Simulation summary

Crystal  Case  Functional  Remark  Reaction energy (from the separated reactants to the separated products) [eV]  Reaction energy (from the separated reactants to the adsorbed products, before desorption) [eV]  Desorption energy of the gaseous product [eV]
(111) face of silicon with all top-layer atoms singly terminated by OH  etch step (*Si)3Si(OH) + HCl(g) → (*Si)3SiCl + H2O(g) (HCl replacing OH), simulation cell of 1.15 nm²  HSE06-D3(BJ)//r²SCAN+rVV10 with a ωB97M-V cluster correction  not checked against measurements  -0.22  -0.40  0.18